Computed values

| formula | system | method | remark | molecular adsorption energy (negative if bound) [eV] |
|---|---|---|---|---|
| TiN(111) with θ(O) = 1 at the next N sites and θ(H) = 1/3 on top of the O | tricarbonyl(2,3-dimethylbutadiene)ruthenium adsorbed, 0.93 nm² surface unit cell | optB88-vdW//r²SCAN+rVV10 | not checked against measurements | -0.95 |
| pristine Ru(0001) | bis(cyclopentadienyl)dimethylhafnium adsorbed on a full inhibitor layer of 3-hexyne (bound by hexyne → C6H9* + ½ H2; 3.2 per nm²), less one molecule per cell,, 1.57 nm² surface unit cell | r²SCAN+rVV10 | not checked against measurements | -0.60 |
| pristine W(110) | MoO2Br2 adsorbed on a full inhibitor layer of butanethiol (bound by BuSH → C4H9S* + ½ H2; 6.1 per nm²), less one molecule per cell,, 1.48 nm² surface unit cell | r²SCAN+rVV10 | not checked against measurements; it binds more strongly between the inhibitors; the adsorbed precursor is ionized, so this holds only at about one per cell; the reference layer relaxed to a lower form | -1.11 |
| OCH$_3$-terminated α-cristobalite SiO$_2$(101) (4.9 OCH$_3$/nm²) | tricarbonyl(trimethylenemethane)ruthenium adsorbed, 1.63 nm² surface unit cell | HSE06-D3(BJ)//r²SCAN+rVV10 | not checked against measurements | -0.52 |
| amorphous HfO2 with 6.7 OH per nm² | tetraisopropoxohafnium adsorbed on a full inhibitor layer of acetic acid (bound by AcOH + OH* → C2H3O2* + H2O; 6.7 per nm²), 1.19 nm² cell | HSE06-D3(BJ)//r²SCAN+rVV10 | not checked against measurements; crowded by its periodic images; one patch of a glass that a learned potential made | -1.07 |
| (110)-oriented Mo with a (2×1) superstructure of O in threefold hollows (one O per two surface Mo atoms) | MoCl5 adsorbed, 1.12 nm² surface unit cell | rev-vdW-DF2//r²SCAN+rVV10 | not checked against measurements; includes a rearrangement of the surface; the adsorbed molecule has a nearly broken bond | -2.67 |
| pristine Cu(111) | bis(ethylcyclopentadienyl)ruthenium adsorbed on a full inhibitor layer of imidazole (bound by imidazole → C3H3N2* + ½ H2; 6.1 per nm²), less one molecule per cell,, 1.48 nm² surface unit cell | r²SCAN+rVV10 | not checked against measurements | -0.79 |
| clean c-TaN(100), distorted | tetrakis(dimethylamido)hafnium adsorbed on a full inhibitor layer of 3-hexyne (bound by hexyne → C6H9* + ½ H2; 3.2 per nm²), 1.54 nm² surface unit cell | rev-vdW-DF2//r²SCAN+rVV10 | not checked against measurements; its electronic state is in doubt; the ideal slab's distortion is peculiar to this cell | -0.69 |
| rutile SnO$_2$(110) with 4.7 nm⁻² terminal OH and 4.7 nm⁻² bridging OH | MoF6 adsorbed, 1.29 nm² surface unit cell | HSE06-D3(BJ)//r²SCAN+rVV10 | not checked against measurements; includes a surface proton's move; sensitive to the slab's thickness | -1.28 |
| β-Si3N4(0001) with 6.0 OH and 6.0 NH per nm² | MoCl5 adsorbed on a full inhibitor layer of bis(dimethylamino)dimethylsilane (bound by SiMe2(NMe2)2 + H* → SiC4H12N* + C2H7N; 2.0 per nm²), 1.50 nm² cell | r²SCAN+rVV10 | not checked against measurements; the slab has a lower form | -0.66 |